Simulation summary

6H-silicon carbide (initial space group P63mc, form 2) was studied in DFT (PBE) (remark: doubtful: it includes the strain energy of another functional's geometry), where its energy difference ΔE with respect to the zincblende phase equals -0.12 meV per atom. Within DFT (PBE), 2H-zinc selenide is found to have an energy difference ΔE with respect to the zincblende phase of 4.70 meV per atom. wurtzite zinc telluride was studied in AM05, where its energy difference ΔE with respect to the zincblende phase equals 5.79 meV per atom. WZ indium arsenide was studied in revPBE, where its energy difference ΔE with respect to the zincblende phase equals 9.01 meV per atom. wurtzite gallium antimonide in No. 186 was studied in SCAN (remark: doubtful: it includes the strain energy of another functional's geometry), where its energy difference ΔE with respect to the zincblende phase equals 11.67 meV per atom. zincite (zinc oxide) was studied in PBE+D3(BJ), where its energy difference ΔE with respect to the zincblende phase equals -14.47 meV per atom. Within DFT (PBEsol), NiAs-type magnesium telluride is found to have an energy difference ΔE with respect to the zincblende phase of -19.33 meV per atom. wurtzite aluminum antimonide in No. 186 was studied in DFT (PBEsol), where its energy difference ΔE with respect to the zincblende phase equals 3.14 meV per atom. Within DFT (PBEsol), wurtzite aluminum phosphide is found to have an energy difference ΔE with respect to the zincblende phase of 3.19 meV per atom. gallium phosphide (GaP) in No. 166 was studied in DFT (LDA) (remark: doubtful: it includes the strain energy of another functional's geometry), where its energy difference ΔE with respect to the zincblende phase equals 126.8 meV per atom. boron arsenide (BAs) in No. 194 was studied in DFT (PBEsol) (remark: doubtful: it includes the strain energy of another functional's geometry), where its energy difference ΔE with respect to the zincblende phase equals 950.5 meV per atom. Within GFN1-xTB (tight binding), hexagonal gallium nitride is found to have an energy difference ΔE with respect to the zincblende phase of 10.84 meV per atom. B1 gallium arsenide was studied in DFT (LDA) (remark: doubtful: it includes the strain energy of another functional's geometry), where its energy difference ΔE with respect to the zincblende phase equals 268.5 meV per atom. Within PET-OMat-S (machine-learned potential), NiAs-type beryllium selenide is found to have an energy difference ΔE with respect to the zincblende phase of 515.6 meV per atom. layered hexagonal aluminum nitride in No. 194 was studied in DFT (PBE), where its energy difference ΔE with respect to the zincblende phase equals 89.87 meV per atom. Within GFN1-xTB (tight binding), wurtzite CuI in P63mc is found to have an energy difference ΔE with respect to the zincblende phase of 5.91 meV per atom.